{"compound": "monoclinic Hf2TiRu2NiGa2Al", "space_group": "Pm, monoclinic", "method": "r²SCAN", "mean distance from Ti to its 13 nearest neighbours [Å]": 2.878, "mean distance from Hf to its 13 nearest neighbours [Å]": 2.918}